HSE06 predicts that Au3Ge [Pmmn] has a DOS within ~0.2 eV of EF of 0.203 states/eV per atom.

r²SCAN predicts that Ba2O6YZr [C2/m] (+0.75% biaxial strain in the (010) plane) has a DOS within ~0.2 eV of EF of 1.009 states/eV per atom, an E_strain of 1.085 meV/atom and an avg. in-plane stress (+ = tension) of 1.721 GPa.

GGA-PBEsol predicts that Ca2Ir3Pb [R-3m] has a DOS within ~0.2 eV of EF of 0.915 states/eV per atom.

HSE06 gives ordered PbNb0.5Ta0.5O3 [P4/mmm] (at 12 GPa) a DOS within ~0.2 eV of EF of 0.266 states/eV per atom.

LDA predicts that Co2FeSi [Fm-3m] (+3.6% shear strain between [001] and [110]) (remark: doubtful: the average over energy may be far from the value at the Fermi level itself, and can even change the other way) has a DOS within ~0.2 eV of EF of 1.376 states/eV per atom.

WC gives CrTa3Zr2 [R-3m] (+2.4% uniaxial strain along [1-100], other dimensions held) a DOS within ~0.2 eV of EF of 1.541 states/eV per atom.

r²SCAN+rVV10 gives Cu3VZr2 [P4/mmm] (remark: doubtful: the cells may be in different spin or electronic states, so their differences needn't come from the stated change) a DOS within ~0.2 eV of EF of 1.047 states/eV per atom.

GGA-PBEsol predicts that CsO4Rb2Rh [I-4m2] (-3% uniaxial strain along [001]) has a DOS within ~0.2 eV of EF of 0.487 states/eV per atom, a near-EF spin polarization of 99.30 %, a largest atomic spin magnetic moment of 0.897 μ_B, an E_strain of 2.226 meV/atom and a stress along the uniaxial loading direction (positive for tension) of -1.057 GPa.

GGA-PBEsol predicts that MoNi8V [P4/m] (-1.6% uniaxial strain along [100]) has a DOS within ~0.2 eV of EF of 1.188 states/eV per atom, an E_strain of 1.731 meV/atom and a stress along the uniaxial loading direction (positive for tension) of -2.919 GPa.

GGA-PBEsol gives Al4Co2Sc3 [P-6] (spins alternating (0001) planes) a DOS within ~0.2 eV of EF of 0.632 states/eV per atom, a near-EF spin polarization of -5.04 %, a largest atomic spin magnetic moment of 0.494 μ_B and a relative energy (reference: run with ferromagnetic initial moments) of 0.00 meV per Co atom.

r²SCAN predicts that CeCu2Mg [P63/mmc] (remark: doubtful: the average over energy may be far from the value at the Fermi level itself, and can even change the other way) has a DOS within ~0.2 eV of EF of 1.567 states/eV per atom.

HSE06 gives AsPt5Sc [P4/mmm] (on the lattice of ScPt5P) a DOS within ~0.2 eV of EF of 0.102 states/eV per atom, an isotropic shear modulus μ (Hill approximation) of 99.98 GPa, a Hill Young's modulus EH of 266.2 GPa, an elastic stiffness constant C11 of 374.5 GPa, an elastic stiffness constant C12 of 219.1 GPa and an elastic stiffness constant C13 of 197.8 GPa.